Simulation summary

With PBEsol ΔSCF on r²SCAN+rVV10 geometries, we obtain for a Fe atom (in C4FeO4; bonded to 4 C, and to O of the surface) of the adsorbed product of the step Fe(CO)5 → Fe(CO)4* + CO on OH-terminated α-cristobalite SiO$_2$(101) bearing 4.9 single Si–OH groups per square nanometer (coverage 0.61 per nm²) (remark: its lab check passed, but had no case like this; its calibration, in a metal, may not carry over; the product may have lower forms; less sure, as electrons probably drifted into a level that the hole pulls down; less sure for a transition metal in a compound) a core-level Fe 2p3/2 binding energy (from the vacuum level of the adsorbate-free surface, calibrated to one measured line) of 714.57 eV.
Calculations on the reaction Si-C + H2S → Si-SH + H-C of one molecule with one Si-C bond in amorphous SiC:H dielectric whose H atomic fraction is 42% (represented by Si$_{40}$C$_{44}$H$_{60}$) (at one 1.89 Å bond picked for a low product, with the attacked Si bonded to 4 C, and the leaving C to 1 H and 3 Si at angles of 84°, 113° and 116° to the bond) with r²SCAN on r²SCAN+rVV10 geometries (remark: barely checked against measurements; the glass is a bond-switching model; probably about 0.2 eV too low, to judge by coupled cluster on molecules; the highest of 2 saddles) yield a transition-state energy (relative to the free gas and the empty glass) of 2.28 eV and an activation barrier (from the molecule's lowest state beside the bond) of 1.76 eV.
Calculations on a C atom (in C3H7O; bonded to 3 H and C; one of 2 alike) of reacted Ti(OiPr)4 (split into C9H21O3Ti (on O and Zr) and C3H7O (on Zr)) on clean ($\bar{1}$11) face of ZrO$_2$ in the monoclinic phase (coverage 0.56 per nm²) with PBEsol ΔSCF on r²SCAN+rVV10 geometries (remark: its lab check passed, but had no case like this; other products may be lower) yield a core-level C 1s binding energy (from the vacuum level of the adsorbate-free surface, calibrated to one measured line) of 289.49 eV.
Calculations on the etch step (*Ge)2GeBr2 + HBr(g) → (*Ge)GeBr3 + *GeH (HBr breaking the Ge-Ge back bond; once the site has reacted with 1 HBr) on Br/Ge(100)-(2×1) with Br-Ge-Ge-Br dimers (1.28 nm² cell) with r²SCAN+rVV10 (remark: includes the strain of a crowded layer) yield a change in the cell's outward dipole (at the transition state, from the surface before the step) of 0.12 e Å, a Hirshfeld charge of the reacting Br atom (at the transition state) of 0.07 e, a Hirshfeld charge of the reacting H atom (at the transition state) of 0.00 e and a change in the cell's outward dipole (with the products adsorbed, from the surface before the step) of 0.03 e Å.
Calculations on a parallel bilayer of GaSe-type AlS on GaS midway between AbbA BccB and AbbA CaaC stacking (sites lettered from the bottom, anions in capitals, strained to a common lattice) with HSE06-D3(BJ) on r²SCAN+rVV10 geometries (remark: not checked against measurements) yield an electrostatic potential step (vacuum above minus below) of 16.1 mV.
Calculations on Ge–N bond cleavage in GeF$_3$-NH$_2$ (a cluster model of an oxidized germanium nitride surface) by HF$_2$⁻ in aqueous solution (3 further explicit waters, etchant at 1 mol/L, associative path) with ωB97M-V/C-PCM//B3LYP-D4 (remark: this method missed its lab check; the change with temperature is unreliable; another path, with a much lower barrier, may be taken instead) yield a log10 of the Eyring rate per bond in s⁻¹ (80 °C, 1 mol/L of etchant) of 3.8.
Calculations on gaseous Cr(CO)4(OH2)⁺ (quartet, cation of: aquatetracarbonylchromium) with ωB97M-V//ωB97X-D3(BJ) (remark: a ground state's spin is unsure) yield an electronic energy of the doublet relative to the quartet of 0.15 eV and an electronic energy of the sextet relative to the quartet of 0.38 eV.
Calculations on the reaction Sc(cyclo[CCHCHCHCH])(Me-amd)(Cp)* → Sc(Me-amd)(Cp)* + cyclo[CCHCHCHCH]* on Al/Sc-terminated Al3Sc(111) (Me-amd: N,N'-dimethylacetamidinate) with harmonic transition-state theory on optB88-vdW//rev-vdW-DF2 (remark: the same calculation in rev-vdW-DF2 missed its lab check on barriers; an adsorbate's ring lies on the surface, and has nearly left its metal) yield a log10 of the forward rate constant in s⁻¹ (200 °C) of 6.7, a log10 of the forward rate constant in s⁻¹ (300 °C) of 7.6 and a log10 of the forward rate constant in s⁻¹ (400 °C) of 8.3.
Calculations on migration of the sulfur interstitial in VSi$_2$ (P6$_2$22) (on the way S takes a site of Si and pushes that atom out, in the fastest direction, within the (001) plane) with RPBE + harmonic transition-state theory on rescaled r²SCAN geometries and vibrations (remark: not checked against measurements; an unconverged hop may be higher; most of the impurity would be trapped at vacancies, so a measured diffusivity would be lower; reaching this path from the most stable site may cost more) yield a log10 of the diffusivity in m²/s (100 °C) of -10.3, a log10 of the diffusivity in m²/s (400 °C) of -8.7, a log10 of the diffusivity in m²/s (800 °C) of -8.0, an activation energy of diffusion (Arrhenius slope at 400 °C) of 0.26 eV and a log10 of the diffusion prefactor D0 in m²/s (400 °C) of -6.7.
With r²SCAN+rVV10, we obtain for the reaction Si-H + HCl → Si-Cl + H2 of one molecule with one Si-H bond in a-SiCN:H (21 at.% H, Si$_{46}$N$_{32}$C$_{26}$H$_{28}$) (at one 1.49 Å bond picked as typical, with the attacked Si bonded to 1 H, 1 N and 2 C, and the leaving H to 1 Si, in the product) (remark: the glass is a bond-switching model; other bonds change too) a distance from the attacked Si to the molecule's Cl of 2.11 Å.
With DFT (r2SCAN), we obtain for V (Im$\bar{3}$m) (in tension along [111], other stresses relaxed) (remark: past the first instability in r2SCAN) a true tensile stress (at 42.5% tensile strain) of 32.6 GPa.
Calculations on the recoil ejection of HfF5 from the surface of rearranged form of amorphous HfO2 with F, then modified (O replaced by 2 F: 3.3 per nm²) (kick along the outward normal to the group HfF5 as a whole with ligands that it shared with its neighbours, which has 1 Hf-O, 1 Hf-F and 4 F-Hf bonds to the surface and whose Hf lies 2.21 Å below the highest atom, 1.19 nm² cell at 0 K) with r²SCAN molecular dynamics (remark: not checked against measurements; it probably comes clear as an ion, and the cost of making it neutral is counted; may be off, as the trajectory didn't conserve energy well; a learned potential made the glass; the threshold for a recoil of one of its atoms alone could be quite different) yield a threshold recoil energy of 15.7 eV and a ratio of the threshold recoil energy to the frozen-atom removal energy of 1.08.